[HISS] an N dangling bond (backed by two Si) with added F near the interface of Si3N4 on the polar faces of Al0.25Ga0.75N, 1.8 Å into the amorphous Si3N4 from interface 2, the N face, (000-1), of Al0.25Ga0.75N against Si3N4 (remark: one site in one model; the site was built around H, so may be tight; a lower structure may be missing; the passivant doesn't stay bonded at the defect; the defect moves or rebonds away from this site; not checked against measurements): defect passivation energy with a reservoir of F2 molecules and a mid-gap Fermi level in Al0.25Ga0.75N (negative for an exothermic reaction) = -1.75 eV, reaction energy for defect + HF → passivated defect + 1/2 H2 (negative if exothermic), Fermi level at midgap of Al0.25Ga0.75N = 1.29 eV